Computed values

Compound  Symmetry  Case  Method  Result
Nb2TiSe6  C2/m  -  HSE06+D3(BJ)  density of states within about 0.2 eV of the Fermi level 0.462 states/eV per atom
Zn5CdS4Te2  P3m1, #156  -  DSH  theoretical widest gap near the Fermi level 1.552 eV; theoretical gap between filled and empty levels 1.552 eV
Cs2MnBr6  -  (111) film, about 12 Å thick (on the ordered crystal's own axes), with K for the outermost Cs  LDA  ionization energy 6.10 eV
Ru4VGe3 (100) surface  I4/mmm, #139  t_film = 10.6 Å  HSE06  net moment 0.00 μB/atom